We ran DFT (r2SCAN) on Sc₆SnGe₂Se₃ (C2/m) and found that its electrons per atom (filled shells, Ge 4s) is 1.5, its band centre from the Fermi level (filled shells, Ge 4s) is -8.25 eV, its electrons per atom (filled shells, Ge 4p) is 3.4, its band centre from the Fermi level (filled shells, Ge 4p) is -1.79 eV, its electrons per atom (filled shells, Se 4p) is 4.8 and its band centre from the Fermi level (filled shells, Se 4p) is -4.33 eV.
When HfZrIr₂Sb₂ (Pm) is calculated with DFT (r2SCAN), the computed least direct gap with spin-orbit coupling is 1.51 eV.
We ran DFT (r2SCAN) on UAsSe (P4/nmm) and found that its reflectance (450 nm) is 32 %, its reflectance (550 nm) is 30 %, its reflectance (633 nm) is 43 % and its reflectance (650 nm) is 46 %.
When ordered Ga₀.₇₅Al₀.₂₅ (Imm2) is calculated with DFT (r2SCAN), the plasma frequency is 11.97 eV, the rms Fermi velocity is 15.8 ×10⁵ m/s, the resistivity times mean free path is 5.63 ×10⁻¹⁶ Ω m², the lowest plasma frequency is 11.45 eV, the highest plasma frequency is 12.71 eV and the resistivity times mean free path along best axis is 5.09 ×10⁻¹⁶ Ω m².
We ran r2SCAN+U on KLiWF₆ (C2/c) and found that its energy above hull is 19 meV/atom and its density is 4.06 g/cm³.
We ran DFT (r2SCAN) on SrMgCo₂Ge₂ (P3̄m1) and found that its log moment slope with log volume is 1.66 and its hydrostatic bulk modulus is 68.2 GPa.
We ran DFT (r2SCAN) on Ce₂Cu₅Zn₂ (R3̄m) and found that its magnetic moment is 0.11 μB/atom.
We ran DFT (r2SCAN) on tetragonal zircon bismuth vanadate (I4₁/amd) and found that its gap slope with pressure is -45.5 meV/GPa, its computed gap slope with log volume is 5.52 eV, its computed least direct gap slope with log volume is 5.56 eV and its hydrostatic bulk modulus is 121 GPa. Experimentally, BiVO4 (C2/c) has a bulk modulus of 150 GPa.